DFT results

## amorphous InGaZnO4 quenched at 270 K/ps, O atom (neighbours In at 2.18 Å (which has 5 O), In at 2.22 Å (5 O), In at 2.26 Å (6 O), In at 2.27 Å (5 O)), defect-free quenched configuration #8, spectral broadening 1 eV, measured ZnO peak used as the energy calibration standard
r2SCAN with half a core hole results
remark: such values missed their lab check; a learned potential made the glass
E_onset (O K-edge, σ = 0.25 Mb): 531.14 eV
spectral centroid Ec of the oxygen K-edge absorption in the range 528 to 548 eV: 538.14 eV
O K-edge XANES peak energy (peak 1 of 3): 533.1 eV
hν at the 2nd of 3 O K-edge absorption maxima: 537.5 eV
photon energy at the 3rd of 3 O K-edge absorption maxima: 547.0 eV

## amorphous In-Ga-Zn oxide (In:Ga:Zn = 2:3:1), O atom (neighbours Ga at 1.91 Å (which has 5 O), Ga at 1.92 Å (6 O), Ga at 1.96 Å (6 O)), defect-free, quenched sample 4, 1 eV broadening, energy scale calibrated to ZnO's measured peak
r2SCAN with half a core hole results
remark: such values missed their lab check; a learned potential made the glass
E_onset (O K-edge, σ = 0.25 Mb): 533.08 eV
spectral centroid Ec of the oxygen K-edge absorption in the range 528 to 548 eV: 539.48 eV
O K-edge XANES peak energy (peak 1 of 3): 534.6 eV
hν at the 2nd of 3 O K-edge absorption maxima: 538.9 eV
photon energy at the 3rd of 3 O K-edge absorption maxima: 541.8 eV

## a-In-Zn-O (cation ratio In:Zn = 1:3), O atom (neighbours Zn at 1.93 Å (which has 4 O), Zn at 1.97 Å (4 O), In at 2.15 Å (5 O), In at 2.24 Å (6 O)), defect-free quenched configuration #6, spectral broadening 1 eV, measured ZnO peak used as the energy calibration standard
r2SCAN with a full core hole results
remark: such values missed their lab check; a learned potential made the glass
E_onset (O K-edge, σ = 0.25 Mb): 532.39 eV
spectral centroid Ec of the oxygen K-edge absorption in the range 528 to 548 eV: 538.17 eV
O K-edge XANES peak energy (peak 1 of 2): 534.6 eV
hν at the 2nd of 2 O K-edge absorption maxima: 546.5 eV

## a-In-Ga-O (cation ratio In:Ga = 1:2), O atom (neighbours Ga at 1.81 Å (which has 4 O), Ga at 1.88 Å (5 O), In at 2.14 Å (6 O)), defect-free quenched configuration #6, spectral broadening 1 eV, measured ZnO peak used as the energy calibration standard
LAK with a full core hole on r2SCAN geometries results
remark: such values missed their lab check; a learned potential made the glass
E_onset (O K-edge, σ = 0.25 Mb): 532.43 eV
spectral centroid Ec of the oxygen K-edge absorption in the range 528 to 548 eV: 539.05 eV
O K-edge XANES peak energy (peak 1 of 2): 534.2 eV
hν at the 2nd of 2 O K-edge absorption maxima: 539.4 eV

## a-In-Ga-O (cation ratio In:Ga = 1:1), O atom (neighbours In at 2.03 Å (which has 5 O), In at 2.04 Å (6 O), In at 2.10 Å (6 O)), defect-free quenched configuration #7, spectral broadening 1 eV, measured ZnO peak used as the energy calibration standard
r2SCAN with half a core hole results
remark: such values missed their lab check; a learned potential made the glass
E_onset (O K-edge, σ = 0.25 Mb): 531.63 eV
spectral centroid Ec of the oxygen K-edge absorption in the range 528 to 548 eV: 538.77 eV
O K-edge XANES peak energy (peak 1 of 2): 533.7 eV
hν at the 2nd of 2 O K-edge absorption maxima: 539.3 eV

## amorphous Ga-Zn oxide (Ga:Zn = 2:1), O atom (of a hydroxyl; neighbours Zn at 1.91 Å (which has 4 O), Ga at 2.03 Å (5 O); H at 0.974 Å; 0.97 Å from the defect) at interstitial H (charge +1; as a hydroxyl; nearest metals Zn at 2.4 Å, Zn at 2.5 Å, Ga at 2.6 Å, Zn at 2.7 Å and Ga at 3.0 Å), 1 eV broadening, energy scale calibrated to ZnO's measured peak
r2SCAN with a full core hole results
remark: such values missed their lab check; a learned potential made the glass; includes a lasting rearrangement of the glass
E_onset (O K-edge, σ = 0.25 Mb): 533.50 eV
spectral centroid Ec of the oxygen K-edge absorption in the range 528 to 548 eV: 539.42 eV
O K-edge XANES peak energy (peak 1 of 2): 536.8 eV
hν at the 2nd of 2 O K-edge absorption maxima: 543.4 eV

## a-In-Zn-O (cation ratio In:Zn = 1:2), O atom (neighbours Zn at 1.91 Å (which has 4 O), Zn at 1.96 Å (4 O), Zn at 2.00 Å (4 O), In at 2.18 Å (5 O)), defect-free quenched configuration #1, spectral broadening 1 eV, measured ZnO peak used as the energy calibration standard
LAK with a full core hole on r2SCAN geometries results
remark: such values missed their lab check; a learned potential made the glass
E_onset (O K-edge, σ = 0.25 Mb): 531.97 eV
spectral centroid Ec of the oxygen K-edge absorption in the range 528 to 548 eV: 538.57 eV
O K-edge XANES peak energy (peak 1 of 2): 534.6 eV
hν at the 2nd of 2 O K-edge absorption maxima: 536.8 eV

## a-In-Ga-O (cation ratio In:Ga = 1:5), O atom (neighbours Ga at 1.88 Å (which has 5 O), Ga at 1.91 Å (5 O), Ga at 1.95 Å (5 O)), defect-free quenched configuration #2, spectral broadening 1 eV, measured ZnO peak used as the energy calibration standard
LAK with a full core hole on r2SCAN geometries results
remark: such values missed their lab check; a learned potential made the glass
E_onset (O K-edge, σ = 0.25 Mb): 532.49 eV
spectral centroid Ec of the oxygen K-edge absorption in the range 528 to 548 eV: 539.04 eV
O K-edge XANES peak energy (peak 1 of 4): 534.1 eV
hν at the 2nd of 4 O K-edge absorption maxima: 536.9 eV
photon energy at the 3rd of 4 O K-edge absorption maxima: 540.8 eV
energy position of peak 4 of 4 in the O K-edge X-ray absorption near-edge structure: 544.8 eV

## amorphous multicomponent oxide with In, Ga and Zn cations in a mole ratio of 1:4:1, O atom (neighbours Ga at 1.86 Å (which has 5 O), Ga at 2.05 Å (5 O), In at 2.13 Å (5 O); 1.92 Å from the defect) at an O vacancy (charge +2; the missing O was bonded to 3 Ga; nearest metals Ga at 1.8 Å, Ga at 2.1 Å, Ga at 2.3 Å, In at 2.8 Å and Ga at 3.3 Å), convolved with a 1 eV broadening function, energies calibrated on the observed peak of ZnO
LAK with a full core hole on r2SCAN geometries results
remark: such values missed their lab check; a learned potential made the glass; includes a lasting rearrangement of the glass
E_onset (O K-edge, σ = 0.25 Mb): 531.75 eV
spectral centroid Ec of the oxygen K-edge absorption in the range 528 to 548 eV: 538.51 eV
O K-edge XANES peak energy (peak 1 of 3): 534.5 eV
hν at the 2nd of 3 O K-edge absorption maxima: 539.2 eV
photon energy at the 3rd of 3 O K-edge absorption maxima: 547.4 eV

## amorphous Ga-Zn oxide (Ga:Zn = 5:1), O atom (of a hydroxyl; neighbours Ga at 1.85 Å (which has 4 O), Zn at 2.01 Å (5 O); H at 0.966 Å; 0.97 Å from the defect) at interstitial H (charge +1; as a hydroxyl; nearest metals Ga at 2.5 Å, Zn at 2.6 Å, Ga at 2.8 Å, Ga at 3.4 Å and Zn at 3.5 Å), 1 eV broadening, energy scale calibrated to ZnO's measured peak
r2SCAN with a full core hole results
remark: such values missed their lab check; a learned potential made the glass; includes a lasting rearrangement of the glass
E_onset (O K-edge, σ = 0.25 Mb): 533.83 eV
spectral centroid Ec of the oxygen K-edge absorption in the range 528 to 548 eV: 539.64 eV
O K-edge XANES peak energy (peak 1 of 4): 535.4 eV
hν at the 2nd of 4 O K-edge absorption maxima: 537.5 eV
photon energy at the 3rd of 4 O K-edge absorption maxima: 543.0 eV
energy position of peak 4 of 4 in the O K-edge X-ray absorption near-edge structure: 547.2 eV

## a-In-Zn-O (cation ratio In:Zn = 5:1), O atom (neighbours Zn at 2.04 Å (which has 4 O), In at 2.07 Å (5 O), In at 2.16 Å (6 O), In at 2.52 Å (6 O); 2.38 Å from the defect) at an O vacancy (charge +2; the missing O was bonded to 4 In; nearest metals In at 2.4 Å, In at 2.4 Å, In at 2.5 Å, In at 2.6 Å and Zn at 3.7 Å), convolved with a 1 eV broadening function, energies calibrated on the observed peak of ZnO
r2SCAN with half a core hole results
remark: such values missed their lab check; a learned potential made the glass
E_onset (O K-edge, σ = 0.25 Mb): 530.79 eV
spectral centroid Ec of the oxygen K-edge absorption in the range 528 to 548 eV: 538.42 eV
O K-edge XANES peak energy (peak 1 of 4): 533.1 eV
hν at the 2nd of 4 O K-edge absorption maxima: 535.6 eV
photon energy at the 3rd of 4 O K-edge absorption maxima: 537.1 eV
energy position of peak 4 of 4 in the O K-edge X-ray absorption near-edge structure: 541.0 eV

## amorphous multicomponent oxide with In, Ga and Zn cations in a mole ratio of 3:2:1, O atom (neighbours Ga at 1.82 Å (which has 4 O), In at 2.15 Å (6 O), In at 2.36 Å (6 O)), defect-free quenched configuration #7, spectral broadening 1 eV, measured ZnO peak used as the energy calibration standard
r2SCAN with half a core hole results
remark: such values missed their lab check; a learned potential made the glass
E_onset (O K-edge, σ = 0.25 Mb): 531.61 eV
spectral centroid Ec of the oxygen K-edge absorption in the range 528 to 548 eV: 538.27 eV
O K-edge XANES peak energy (peak 1 of 4): 533.7 eV
hν at the 2nd of 4 O K-edge absorption maxima: 536.6 eV
photon energy at the 3rd of 4 O K-edge absorption maxima: 539.1 eV
energy position of peak 4 of 4 in the O K-edge X-ray absorption near-edge structure: 546.1 eV

## amorphous multicomponent oxide with In, Ga and Zn cations in a mole ratio of 5:1:3, O atom (neighbours Zn at 1.92 Å (which has 4 O), In at 2.03 Å (5 O), In at 2.07 Å (6 O)), 1 eV broadening applied, energies calibrated with the experimental ZnO peak, for defect-free quenched realization 6 after reorganising to a lower-energy structure
LAK with a full core hole on r2SCAN geometries results
remark: such values missed their lab check; a learned potential made the glass
E_onset (O K-edge, σ = 0.25 Mb): 531.27 eV
spectral centroid Ec of the oxygen K-edge absorption in the range 528 to 548 eV: 538.64 eV
O K-edge XANES peak energy (peak 1 of 4): 533.5 eV
hν at the 2nd of 4 O K-edge absorption maxima: 538.9 eV
photon energy at the 3rd of 4 O K-edge absorption maxima: 541.6 eV
energy position of peak 4 of 4 in the O K-edge X-ray absorption near-edge structure: 545.2 eV

## a-In-Ga-O (cation ratio In:Ga = 2:1), O atom (neighbours Ga at 1.82 Å (which has 5 O), Ga at 1.91 Å (6 O), In at 2.15 Å (6 O)), defect-free quenched configuration #3, spectral broadening 1 eV, measured ZnO peak used as the energy calibration standard
r2SCAN with a full core hole results
remark: such values missed their lab check; a learned potential made the glass
E_onset (O K-edge, σ = 0.25 Mb): 532.17 eV
spectral centroid Ec of the oxygen K-edge absorption in the range 528 to 548 eV: 539.09 eV
O K-edge XANES peak energy (peak 1 of 2): 534.9 eV
hν at the 2nd of 2 O K-edge absorption maxima: 539.6 eV

## amorphous Ga-Zn oxide (Ga:Zn = 1:1), O atom (neighbours Zn at 1.95 Å (which has 4 O), Ga at 1.97 Å (4 O), Zn at 2.00 Å (4 O), Ga at 2.01 Å (4 O); 2.06 Å from the defect) at an O vacancy (charge +2; the missing O was bonded to 1 Ga and 2 Zn; nearest metals Ga at 1.8 Å, Zn at 2.1 Å, Zn at 2.2 Å, Ga at 3.2 Å and Zn at 3.5 Å), 1 eV broadening, energy scale calibrated to ZnO's measured peak
r2SCAN with a full core hole results
remark: such values missed their lab check; a learned potential made the glass
E_onset (O K-edge, σ = 0.25 Mb): 533.17 eV
spectral centroid Ec of the oxygen K-edge absorption in the range 528 to 548 eV: 538.49 eV
O K-edge XANES peak energy (peak 1 of 2): 534.4 eV
hν at the 2nd of 2 O K-edge absorption maxima: 536.6 eV

## amorphous In-Zn oxide (In:Zn = 2:1), O atom (of a hydroxyl; neighbours Zn at 2.12 Å (which has 4 O), In at 2.13 Å (5 O), In at 2.25 Å (6 O); H at 1.023 Å; 1.02 Å from the defect) at interstitial H (charge +1; as a hydroxyl; nearest metals In at 2.6 Å, In at 2.7 Å, In at 2.7 Å, Zn at 2.8 Å and In at 2.9 Å), 1 eV broadening, energy scale calibrated to ZnO's measured peak
r2SCAN with a full core hole results
remark: such values missed their lab check; a learned potential made the glass; includes a lasting rearrangement of the glass
E_onset (O K-edge, σ = 0.25 Mb): 533.09 eV
spectral centroid Ec of the oxygen K-edge absorption in the range 528 to 548 eV: 539.57 eV
O K-edge XANES peak energy (peak 1 of 2): 535.1 eV
hν at the 2nd of 2 O K-edge absorption maxima: 539.4 eV

## amorphous multicomponent oxide with In, Ga and Zn cations in a mole ratio of 5:1:6, O atom (neighbours Ga at 1.81 Å (which has 4 O), Zn at 1.89 Å (4 O), Zn at 1.94 Å (4 O)), defect-free quenched configuration #6, spectral broadening 1 eV, measured ZnO peak used as the energy calibration standard
r2SCAN with half a core hole results
remark: such values missed their lab check; a learned potential made the glass
E_onset (O K-edge, σ = 0.25 Mb): 531.96 eV
spectral centroid Ec of the oxygen K-edge absorption in the range 528 to 548 eV: 539.16 eV
O K-edge XANES peak energy (peak 1 of 3): 535.6 eV
hν at the 2nd of 3 O K-edge absorption maxima: 538.3 eV
photon energy at the 3rd of 3 O K-edge absorption maxima: 546.0 eV

## a-In-Zn-O (cation ratio In:Zn = 1:5), O atom (neighbours Zn at 1.89 Å (which has 4 O), Zn at 1.95 Å (4 O), Zn at 1.97 Å (4 O), Zn at 2.07 Å (4 O); 3.86 Å from the defect) at an O vacancy (charge 0; the missing O was bonded to 2 In and 2 Zn; nearest metals In at 1.5 Å, Zn at 2.0 Å, In at 2.5 Å, Zn at 2.5 Å and Zn at 3.3 Å), convolved with a 1 eV broadening function, energies calibrated on the observed peak of ZnO
r2SCAN with half a core hole results
remark: such values missed their lab check; a learned potential made the glass; includes a lasting rearrangement of the glass
E_onset (O K-edge, σ = 0.25 Mb): 531.75 eV
spectral centroid Ec of the oxygen K-edge absorption in the range 528 to 548 eV: 538.86 eV
O K-edge XANES peak energy (peak 1 of 3): 538.1 eV
hν at the 2nd of 3 O K-edge absorption maxima: 541.5 eV
photon energy at the 3rd of 3 O K-edge absorption maxima: 546.0 eV

## amorphous multicomponent oxide with In, Ga and Zn cations in a mole ratio of 10:1:1, O atom (neighbours In at 2.06 Å (which has 5 O), In at 2.09 Å (6 O), In at 2.09 Å (6 O); 2.95 Å from the defect) at an O vacancy (charge 0; the missing O was bonded to 4 In; nearest metals In at 1.7 Å, In at 2.0 Å, In at 2.5 Å, In at 2.9 Å and Zn at 3.7 Å), convolved with a 1 eV broadening function, energies calibrated on the observed peak of ZnO
LAK with a full core hole on r2SCAN geometries results
remark: such values missed their lab check; a learned potential made the glass
E_onset (O K-edge, σ = 0.25 Mb): 531.34 eV
spectral centroid Ec of the oxygen K-edge absorption in the range 528 to 548 eV: 538.01 eV
O K-edge XANES peak energy (peak 1 of 3): 534.0 eV
hν at the 2nd of 3 O K-edge absorption maxima: 537.0 eV
photon energy at the 3rd of 3 O K-edge absorption maxima: 542.3 eV

## amorphous In-Ga-Zn oxide (In:Ga:Zn = 2:1:2), O atom (neighbours Ga at 1.84 Å (which has 4 O), Zn at 2.01 Å (4 O), Zn at 2.07 Å (4 O), In at 2.21 Å (6 O)), defect-free, quenched sample 6, 1 eV broadening, energy scale calibrated to ZnO's measured peak
LAK with a full core hole on r2SCAN geometries results
remark: such values missed their lab check; a learned potential made the glass
E_onset (O K-edge, σ = 0.25 Mb): 532.85 eV
spectral centroid Ec of the oxygen K-edge absorption in the range 528 to 548 eV: 538.49 eV
O K-edge XANES peak energy (peak 1 of 3): 535.0 eV
hν at the 2nd of 3 O K-edge absorption maxima: 537.9 eV
photon energy at the 3rd of 3 O K-edge absorption maxima: 546.4 eV

## amorphous In-Ga-Zn oxide (In:Ga:Zn = 3:1:2), O atom (neighbours Ga at 1.87 Å (which has 4 O), Ga at 1.88 Å (4 O), Ga at 1.89 Å (4 O)), defect-free, quenched sample 7, 1 eV broadening, energy scale calibrated to ZnO's measured peak
LAK with a full core hole on r2SCAN geometries results
remark: such values missed their lab check; a learned potential made the glass
E_onset (O K-edge, σ = 0.25 Mb): 532.97 eV
spectral centroid Ec of the oxygen K-edge absorption in the range 528 to 548 eV: 538.64 eV
O K-edge XANES peak energy (peak 1 of 4): 535.1 eV
hν at the 2nd of 4 O K-edge absorption maxima: 538.2 eV
photon energy at the 3rd of 4 O K-edge absorption maxima: 539.8 eV
energy position of peak 4 of 4 in the O K-edge X-ray absorption near-edge structure: 546.6 eV

## amorphous multicomponent oxide with In, Ga and Zn cations in a mole ratio of 1:2:1, O atom (neighbours Ga at 1.85 Å (which has 5 O), Zn at 1.94 Å (4 O), In at 2.27 Å (5 O)), defect-free quenched configuration #6, spectral broadening 1 eV, measured ZnO peak used as the energy calibration standard
r2SCAN with a full core hole results
remark: such values missed their lab check; a learned potential made the glass
E_onset (O K-edge, σ = 0.25 Mb): 531.65 eV
spectral centroid Ec of the oxygen K-edge absorption in the range 528 to 548 eV: 538.12 eV
O K-edge XANES peak energy (peak 1 of 2): 534.3 eV
hν at the 2nd of 2 O K-edge absorption maxima: 536.0 eV

## amorphous In-Ga-Zn oxide (In:Ga:Zn = 1:1:2), hydroxyl's O at interstitial H (charge +1)
r2SCAN with a full core hole results
remark: such values missed their lab check; a learned potential made the glass; some sites include a lasting rearrangement of the glass
O K-edge absorption onset averaged over the 3 sites bonded to 1 In and 1 Ga (0.25 Mb threshold, 1 eV broadening, calibrated to the measured ZnO peak): 533.19 eV
photon energy at which the O K-edge absorption cross-section rises to 0.25 Mb (mean of the 3 sites where the absorber is bonded to 1 In, 1 Ga and 1 Zn, 1 eV broadening, calibrated on the experimental ZnO peak): 534.01 eV
O K-edge absorption onset averaged over the 9 sites bonded to 1 In and 2 Zn (0.25 Mb threshold, 1 eV broadening, calibrated to the measured ZnO peak): 533.54 eV
⟨E_onset⟩ of the O K edge (mean of 3 sites coordinated to 3 Zn, σ_abs = 0.25 Mb, broadening 1 eV, aligned to exp. ZnO peak): 533.43 eV
34-site mean of the normalised first moment M1/M0 of the O K-edge XAS (528–548 eV integration window, 1 eV broadening, calibrated against the measured ZnO peak): 539.37 eV
O K-edge absorption centroid (528–548 eV, 1 eV broadening, calibrated to the measured ZnO peak, minimum over 34 sites): 539.04 eV

## amorphous Ga-Zn oxide (Ga:Zn = 1:5), O atom (neighbours Ga at 1.80 Å (which has 3 O), Ga at 1.86 Å (4 O), Zn at 1.99 Å (4 O); 2.76 Å from the defect) at an O vacancy (charge +2; the missing O was bonded to 2 Ga and 1 Zn; nearest metals Ga at 2.1 Å, Zn at 2.6 Å, Zn at 3.0 Å, Ga at 3.3 Å and Zn at 3.4 Å), 1 eV broadening, energy scale calibrated to ZnO's measured peak
r2SCAN with half a core hole results
remark: such values missed their lab check; a learned potential made the glass
E_onset (O K-edge, σ = 0.25 Mb): 531.87 eV
spectral centroid Ec of the oxygen K-edge absorption in the range 528 to 548 eV: 539.26 eV
O K-edge XANES peak energy (peak 1 of 2): 533.0 eV
hν at the 2nd of 2 O K-edge absorption maxima: 538.7 eV

## amorphous multicomponent oxide with In, Ga and Zn cations in a mole ratio of 2:1:1, random O atom, pristine
r2SCAN with a full core hole results
remark: such values missed their lab check; a learned potential made the glass
⟨E_onset⟩ of the O K edge (mean of 6 sites coordinated to 3 In, σ_abs = 0.25 Mb, broadening 1 eV, aligned to exp. ZnO peak): 531.18 eV
O K-edge absorption onset averaged over the 7 sites bonded to 3 In and 1 Ga (0.25 Mb threshold, 1 eV broadening, calibrated to the measured ZnO peak): 532.06 eV
O K-edge absorption onset averaged over the 7 sites bonded to 3 In and 1 Zn (0.25 Mb threshold, 1 eV broadening, calibrated to the measured ZnO peak): 531.62 eV
⟨E_onset⟩ of the O K edge (mean of 7 sites coordinated to 4 In, σ_abs = 0.25 Mb, broadening 1 eV, aligned to exp. ZnO peak): 531.54 eV
O K-edge absorption onset averaged over the 6 sites bonded to 1 In and 2 Ga (0.25 Mb threshold, 1 eV broadening, calibrated to the measured ZnO peak): 532.33 eV
photon energy at which the O K-edge absorption cross-section rises to 0.25 Mb (mean of the 4 sites where the absorber is bonded to 1 In, 2 Ga and 1 Zn, 1 eV broadening, calibrated on the experimental ZnO peak): 532.58 eV

## a-Ga-Zn-O (cation ratio Ga:Zn = 1:2), O atom (neighbours Ga at 1.82 Å (which has 4 O), Ga at 1.89 Å (4 O), Ga at 1.91 Å (4 O); 2.5 Å from the defect) at an O vacancy (charge +2; the missing O was bonded to 2 Ga and 2 Zn; nearest metals Zn at 2.1 Å, Ga at 2.2 Å, Ga at 2.5 Å, Zn at 2.6 Å and Zn at 3.1 Å), convolved with a 1 eV broadening function, energies calibrated on the observed peak of ZnO
r2SCAN with half a core hole results
remark: such values missed their lab check; a learned potential made the glass; includes a lasting rearrangement of the glass
E_onset (O K-edge, σ = 0.25 Mb): 532.82 eV
spectral centroid Ec of the oxygen K-edge absorption in the range 528 to 548 eV: 539.44 eV
O K-edge XANES peak energy (peak 1 of 2): 535.6 eV
hν at the 2nd of 2 O K-edge absorption maxima: 544.4 eV

## amorphous In-Ga-Zn oxide (In:Ga:Zn = 1:3:2), O atom (neighbours Zn at 1.91 Å (which has 4 O), Zn at 1.93 Å (4 O), Zn at 2.01 Å (4 O), Ga at 2.23 Å (5 O)), defect-free, quenched sample 5, 1 eV broadening, energy scale calibrated to ZnO's measured peak
r2SCAN with half a core hole results
remark: such values missed their lab check; a learned potential made the glass
E_onset (O K-edge, σ = 0.25 Mb): 531.77 eV
spectral centroid Ec of the oxygen K-edge absorption in the range 528 to 548 eV: 539.05 eV
O K-edge XANES peak energy (peak 1 of 2): 534.6 eV
hν at the 2nd of 2 O K-edge absorption maxima: 540.1 eV

## amorphous multicomponent oxide with In, Ga and Zn cations in a mole ratio of 2:1:3, O atom (neighbours In at 2.12 Å (which has 6 O), In at 2.13 Å (6 O), In at 2.21 Å (6 O), In at 2.26 Å (6 O)), defect-free quenched configuration #7, spectral broadening 1 eV, measured ZnO peak used as the energy calibration standard
r2SCAN with a full core hole results
remark: such values missed their lab check; a learned potential made the glass
E_onset (O K-edge, σ = 0.25 Mb): 531.82 eV
spectral centroid Ec of the oxygen K-edge absorption in the range 528 to 548 eV: 538.09 eV
O K-edge XANES peak energy (peak 1 of 3): 533.6 eV
hν at the 2nd of 3 O K-edge absorption maxima: 538.0 eV
photon energy at the 3rd of 3 O K-edge absorption maxima: 540.3 eV

## amorphous multicomponent oxide with In, Ga and Zn cations in a mole ratio of 3:1:1, O atom (of a hydroxyl; neighbours In at 2.10 Å (which has 6 O), In at 2.11 Å (5 O), In at 2.25 Å (6 O); H at 0.991 Å; 0.99 Å from the defect) at interstitial H (charge +1; as a hydroxyl; nearest metals In at 2.3 Å, In at 2.6 Å, In at 2.7 Å, In at 2.9 Å and In at 3.3 Å), convolved with a 1 eV broadening function, energies calibrated on the observed peak of ZnO
LAK with a full core hole on r2SCAN geometries results
remark: such values missed their lab check; a learned potential made the glass; includes a lasting rearrangement of the glass
E_onset (O K-edge, σ = 0.25 Mb): 533.66 eV
spectral centroid Ec of the oxygen K-edge absorption in the range 528 to 548 eV: 539.85 eV
O K-edge XANES peak energy (peak 1 of 3): 536.2 eV
hν at the 2nd of 3 O K-edge absorption maxima: 539.3 eV
photon energy at the 3rd of 3 O K-edge absorption maxima: 541.4 eV

## amorphous multicomponent oxide with In, Ga and Zn cations in a mole ratio of 2:2:1, O atom (neighbours Ga at 1.86 Å (which has 4 O), Zn at 1.95 Å (4 O), Zn at 1.97 Å (4 O)), defect-free quenched configuration #5, spectral broadening 1 eV, measured ZnO peak used as the energy calibration standard
r2SCAN with half a core hole results
remark: such values missed their lab check; a learned potential made the glass
E_onset (O K-edge, σ = 0.25 Mb): 532.24 eV
spectral centroid Ec of the oxygen K-edge absorption in the range 528 to 548 eV: 538.81 eV
O K-edge XANES peak energy (peak 1 of 2): 535.6 eV
hν at the 2nd of 2 O K-edge absorption maxima: 538.9 eV